{"compound": "intermetallic Al8Mo3", "space_group": "C2/m", "system": "molybdenum-on-aluminum-site plus aluminum monovacancy pair, beta = 101°", "method": "r2SCAN + transition-state theory with r2SCAN vibrations", "remark": "this method missed its lab check on diffusion in compounds; a lower path may exist; uses lower magnetic states in which it wasn't relaxed", "log10 of the defect diffusion coefficient along the b axis in cm²/s at 300 °C": -18.1}